Calculated properties

compound  symmetry  method  remark  formation enthalpy [eV/atom]
LaInSe2  R3m, no. 160  DFT (PBEsol)  -  -1.3
Rb2LiTeH  P4/mmm, no. 123  DFT (PBEsol)  -  -0.5
BaSr2ZrAl2O9  P-3m1, no. 164  DFT (PBEsol)  -  -2.9
GeSn2S3Se3  R3, no. 146  DFT (LDA)  doubtful: it includes the strain energy of another functional's geometry  -0.3